Compound & Space group & System & Functional & Remark & Result \\
\hline
B2 MgAg & Pm-3m & (100) surface, ending in half a plane of Ag over Mg & DFT-r2SCAN & - & surface energy 1.22 J/m2 \\
ordered AgAlTe$_{1.5}$S$_{0.5}$ & C2, monoclinic & V$_{Te}$, 2a site at x = 0, y = 0.7, z = 0, growth conditions giving the lowest defect formation energy & r2SCAN+rVV10 with HSE06 band edges & - & formation energy with Fermi level at valence band top (charge +2) 1.40 eV; formation energy with Fermi level at valence band top (charge +1) 2.46 eV; formation energy with Fermi level at valence band top (charge 0) 2.21 eV; formation energy with Fermi level at valence band top (charge -1) 3.59 eV; formation energy with Fermi level at valence band top (charge -2) 5.26 eV \\
zinc blende GaSb & F$\bar{4}$3m, cubic & migration of the Al interstitial, q = +1 & DFT-r2SCAN & - & migration barrier (in all three dimensions) 1.75 eV \\
Y6Bi2SbTe3 & C2/m & (001) surface, ending in Bi over Y and, on the other side, ending in Y over Te & r2SCAN+rVV10 & - & mean surface energy 1.21 J/m²; mean tensile surface stress averaged over directions 0.9 N/m \\
RuSiP$_{3}$O$_{11}$ & R$\bar{3}$c, rhombohedral & Ru_Si–Si_Ru double antisite, charge: 0 & DFT-r2SCAN & ends as another defect, in which an exchanged atom lies far from the site that it was given & energy to exchange two nearby atoms 3.52 eV \\
(011)-oriented CsSmZnTe$_{3}$ surface & Cmcm, orthorhombic & terminated by Zn over 2 Te, from the bulk band edges & r2SCAN+rVV10 & 4f levels left out & ionization energy 5.01 eV \\
(10$\bar{1}$4)-oriented Co$_{2}$AuGe$_{4}$ surface & R$\bar{3}$m, rhombohedral & terminated by half a plane of Au over Ge & DFT-r2SCAN & - & tensile surface stress averaged over directions 0.5 N/m \\
(310)-oriented Ca$_{2}$Ni$_{3}$O$_{8}$ surface & C2/m, monoclinic & terminated by O over O and Ni, from the bulk band edges & DFT-HSE06 & - & ionization energy 6.66 eV \\
beta-Si$_{3}$N$_{4}$ & - & O$_{i}$-C$_{Si}$ & DFT-HSE06 & C_Si–O_i(-4) can rearrange into a lower defect; some electrons of C_Si–O_i(-4) may be the host's own; C_Si–O_i(-4) may not be converged; C_Si–O_i can rearrange into a lower defect & transition level above valence band (-2/-4) 5.29 eV; transition level below conduction band (-2/-4) 0.48 eV \\
ordered Mg$_{0.75}$Cd$_{0.25}$Br$_{2}$ & R$\bar{3}$m, rhombohedral & - & DFT-HSE06 & - & computed layer band gap 4.87 eV \\
Cs2SO4 & Pnma & - & r2SCAN with HSE06 band edges & only lower bounds & n type limit below conduction band 0.99 eV \\
Ba$_{2}$AgGa & R3m, rhombohedral & - & r2SCAN+rVV10 & - & magnetisation 0.013 T; spin polarisation at Fermi level 54 % \\